Computed values

InGa2Al4N7 (R3m), S_N (site 5 of 7), site fraction 1/21
functional: r2SCAN
substitution energy: 2.54 eV